{"formula": "monoclinic HfO2", "sg": "P21/c", "case": "Ti on Hf's site, charge +1, spin 1/2, about C1 symmetry, nucleus: Hf with 7 O at 2.03 to 2.27 Å, 2.27 Å from the atom with the most spin", "xc": "HSE06", "remark": "hardly checked against measurements for such a metal; the isotropic part lacks core polarization", "smallest-magnitude principal value of the ¹⁷⁷Hf hyperfine tensor [MHz]": -11.5, "hafnium-177 hyperfine interaction tensor eigenvalue with the middle absolute value [MHz]": -12.1, "hafnium-177 hyperfine interaction tensor eigenvalue farthest from zero [MHz]": -13.6}